1. CdHgSTe (P3m1), (0001)-plane biaxial strain: -1%: PW91 (remark: without LO-TO splitting) highest optical phonon frequency at Γ 250 1/cm